DFT results

According to r²SCAN, V_Hf× (site 1 of 3) in monoclinic Hf₂CN (C2/m) (supercell size: 24 atoms) has a density of states within about 0.4 eV of the Fermi level of 0.267 states/eV per atom.
According to r²SCAN, ZnSiSb2 (R3m) has a density of states within about 0.4 eV of the Fermi level of 0.207 states/eV per atom.
According to r²SCAN, BaIn2SiGe (I4mm) has a density of states within about 0.4 eV of the Fermi level of 0.349 states/eV per atom.
According to r²SCAN, Cr_Fe in hexagonal BaFe₂Al₉ (P6/mmm) (on 1 of 4 sublattice sites) (remark: doubtful) has a density of states within about 0.4 eV of the Fermi level of 0.371 states/eV per atom, a spin polarisation near the Fermi level of -24.25 %, a net spin moment of the cell of 3.983 μB and a largest spin moment on one atom of 2.548 μB.
At the rVV10 level, Ba_La (next to 16 Al) in tetragonal La₂CuAl₇ (P4mm) (25% Ba doping) shows a density of states within about 0.4 eV of the Fermi level of 0.334 states/eV per atom.
According to LDA, Mn_Fe in rhombohedral AgFeO₂ (R3̄m) (25% Mn doping) has a density of states within about 0.4 eV of the Fermi level of 0.568 states/eV per atom, a spin polarisation near the Fermi level of -73.60 %, a net spin moment of the cell of 5.439 μB and a largest spin moment on one atom of 2.279 μB.
According to LDA (VWN), Sn_Al in cubic FeAl (Pm3̄m) (on 1 of 16 sublattice sites) has a density of states within about 0.4 eV of the Fermi level of 1.101 states/eV per atom, a spin polarisation near the Fermi level of -53.36 %, a net spin moment of the cell of 9.638 μB and a largest spin moment on one atom of 0.791 μB.
According to GFN1-xTB (tight binding), a neutral Se-on-S antisite (next to 3 Nb) in WNbS2Se2 (P3m1) (24-atom cell) has a density of states within about 0.4 eV of the Fermi level of 0.517 states/eV per atom.